Simulation summary

1. a-InGaZnO$_4$ functionalized with OH at 6.9 groups/nm², surface O atom (bonded to H and Ga, and to Zr of the adsorbate; donating an H bond to O; 1.4 Å below the adsorbate-free surface's top heavy atom) beside the adsorbed product of the step O-Zr(NMe2)3* + H2O → O-Zr(NMe2)2(OH)* + HNMe2 (earlier: Zr(NMe2)4 binds at O-H and loses NMe2 as HNMe2), 0.86 nm⁻² coverage: r²SCAN ΔSCF on r²SCAN+rVV10 geometries (remark: its lab check passed, but had no case like this; one small patch, and a learned potential made the glass; the surface is metastable, as it has a lower form; the product may have lower forms) O 1s core-level binding energy (CLBE, from the surface's pre-adsorption vacuum level, aligned to one measured peak) 535.94 eV, oxygen 1s core-electron binding energy shift (ΔCEBE) from the same level in the substrate 1.39 eV, O 1s BE shift from the substrate line (initial-state part only) 0.37 eV, final-state (screening) contribution to the O 1s binding energy shift from the substrate line 1.02 eV
2. CH$_3$_ad on the ruthenium (0001) facet already bearing Cp ligands at a surface density of 1.9 nm⁻², slab area 1.59 × 10⁻¹⁴ cm² per cell: rev-vdW-DF2 (remark: this method missed its lab check on clean surfaces) ΔE$_{ads}$ (negative for stable adsorption) -2.32 eV
3. gas-phase dissociative electron attachment e⁻ + TiCp(OH)2 → TiCp(OH) + OH⁻: CCSD(T)//ωB97X-D3(BJ) (remark: not checked against measurements) thermochemical onset at 0 K 3.21 eV
4. AuAl$_2$ (gold dialuminide) (space group Fm$\bar{3}$m), Ag diffusion by exchange with a vacancy, substitutional on the Al site, paired with an Al vacancy, chemical potentials limited by the elemental phases or spontaneous vacancy formation, competing compounds neglected: r²SCAN (remark: this method missed its lab check; diffusion in real samples may be far faster) activation energy of diffusion with equilibrium vacancies, Au-rich 2.12 eV, activation energy of diffusion with equilibrium vacancies, Al-rich 2.85 eV
5. In$_2$O$_3$ (amorphous), O atom (bonded to 4 In; 3.72 Å from the defect) at interstitial H (charge -1; as H on metal; nearest metals In at 2.1 Å, In at 2.2 Å, In at 2.4 Å, In at 2.5 Å and In at 3.2 Å): r²SCAN (remark: not checked against measurements; a learned potential made the glass; usually not the lowest form at this charge; includes a lasting rearrangement of the glass; without the cell's charged background, about 0.2 eV higher per unit of positive charge; with the core hole its sign may differ) initial-state oxygen 1s core-electron binding energy minus its mean value in the film without defects -0.15 eV, O 1s BE shift (initial state only, same atom, defective minus pristine) -0.14 eV
6. amorphous In-Ga oxide (In:Ga = 2:1), O atom (bonded to 2 In and 1 Ga; 3.57 Å from the defect) at an O vacancy (charge +2; the missing O was bonded to 4 In; nearest metals In at 2.2 Å, In at 2.4 Å, In at 2.6 Å, In at 2.7 Å and In at 3.5 Å): r²SCAN (remark: such values missed their lab check; a learned potential made the glass) ¹⁷O NMR quadrupolar coupling parameter C_Q 5.53 MHz, η (EFG) 0.36
7. a bilayer of GaSe-type GaInSe2 (Se-In-Ga-Se from the bottom) on SnSe2 sliding from AbC AccA to AbC BaaB stacking, sites lettered from the bottom, anions in capitals, strained to a common lattice: rev-vdW-DF2 (remark: not checked against measurements) lattice parameter a 3.871 Å, Δ(V$_{vac}$,top − V$_{vac}$,bottom) -75.5 mV, switchable 2D polarization (half the absolute change in out-of-plane dipole moment per unit area) 0.334 pC/m
8. rutile germanium(IV) oxide (space group P4$_2$/mnm), Ga–Al defect pair ($\mathrm{Ga_{Ge}}$–$\mathrm{Al_{Ge}}$), charge 0, spin 1, about Cs symmetry, nucleus: O with 2 Ge at 1.86 to 1.88 Å and 1 Al at 1.87 Å, 2.62 Å from the atom with the most spin, mean of 2 alike: DD-PBE0 on HSE06 geometries ¹⁷O isotropic hyperfine coupling constant -2.02 MHz, A$_{dip}$(¹⁷O) (A∥ = A$_{iso}$ + 2A_dip) -2.67 MHz, nuclear quadrupole coupling constant of ¹⁷O 6.28 MHz, Voronoi atomic spin population ρ 0.027 electrons
9. V_As near the Al$_{0.25}$Ga$_{0.75}$As/GaAs(001) interface, with the Al$_{0.25}$Ga$_{0.75}$As pseudomorphic, 6.4 Å into the GaAs from interface 1, at a site bonded to 4 Ga, Fermi level at the VBM of GaAs, against grey As: HISS (remark: one site in one model; the defect moves or rebonds away from this site; not converged with the cell's size; not checked against measurements) formation energy for a defect charge of -2 6.52 eV, formation energy for a defect charge of -3 7.33 eV
10. MoSi$_2$ (moly disilicide) (space group I4/mmm), anti-site disordering, LRO parameter S = 0.76 (S = 1 ordered, S = 0 random), ferromagnetic starting moments, static lattice, direction-averaged, two-current model with spin channels in parallel: r²SCAN + Kubo-Greenwood on PBEsol geometries (remark: not checked against measurements; the true value may be far higher, owing to localization; the host has few or slow carriers, so it may be off severalfold; run without spin, though such a defect may be magnetic; this functional tends to overestimate metals' moments; relaxed without spin) ρ$_{res}$ 435 micro-ohm cm
11. dissociation of adsorbed NH$_3$ into adsorbed NH$_2$ and H on Al(CH$_3$)-precovered Al/Co-terminated CoAl(110) (6.6 Al(CH$_3$)/nm²), slab area 0.91 × 10⁻¹⁴ cm² per cell: optB88-vdW//rev-vdW-DF2 (remark: not checked against measurements; the layer rearranges into a higher form than its reference, and a lower one may exist) reaction energy for separately adsorbed reactants and products 0.10 eV
12. elementary step Al(CH$_3$)$_2$Cl* + NiCl$_2$* → Al(CH$_3$)$_2$Cl$_2$* + NiCl* on Al-terminated NiAl(100): harmonic transition-state theory on RPBE//rev-vdW-DF2 (remark: only an estimate, as no saddle converged; further bonds break past the saddle) log10(k$_f$/s⁻¹) at 200 °C, per site at unit coverages 8.1, log10(k$_f$/s⁻¹) at 300 °C, per site at unit coverages 8.9, log10(k$_f$/s⁻¹) at 400 °C, per site at unit coverages 9.5, log10 of the site-normalized backward rate constant in s⁻¹ at unit coverages, 300 °C 9.1